DFT results

1. BSe₂ (space group Pnma): DFT (r2SCAN) ΔHf -0.18 eV per atom
2. HfTa₂Se₄ (space group Pnnm): r2SCAN+rVV10 ΔHf -0.96 eV per atom
3. TlPb3O3F (space group Pm): r2SCAN+rVV10 ΔHf -1.35 eV per atom
4. MnWO₄(SeO₃) (space group P2₁/c): r2SCAN+U+rVV10 ΔHf -1.61 eV per atom
5. Ba₃NbO₆ (space group P1): DFT (r2SCAN) ΔHf -2.86 eV per atom
6. AcRhO₃ (space group Pm3̄m): DFT (r2SCAN) ΔHf -2.25 eV per atom
7. Mg₃MnScN₄ (space group P2/c): DFT (r2SCAN) ΔHf -1.07 eV per atom
8. Ca₂Fe₂TaN₅ (space group C2/m): DFT (r2SCAN) ΔHf -0.93 eV per atom
9. zincite (ZnO), no spin: DFT (r2SCAN) ΔHf -1.64 eV per atom; vs expt.: ZnO (zincite, P63mc): formation enthalpy -348.3 kJ/mol (298 K)
10. Cr₂GeTe₃ (space group P2₁/m): r2SCAN+rVV10 ΔHf -0.32 eV per atom
11. NiGa₂Sb₃ (space group P3m1): r2SCAN+rVV10 ΔHf -0.15 eV per atom
12. Mn6GeSi (space group P4/mmm): DFT (r2SCAN) ΔHf -0.22 eV per atom
13. ZnTiN₂ (space group Pmc2₁), no spin: DFT (r2SCAN) ΔHf -1.06 eV per atom
14. Sc₂MoFe₃ (space group R3̄m): DFT (r2SCAN) ΔHf -0.07 eV per atom
15. BaY₂WTe₆ (space group P2₁/m): r2SCAN+rVV10 ΔHf -1.25 eV per atom
16. W9Si (space group P4/mmm): DFT (r2SCAN) ΔHf 0.06 eV per atom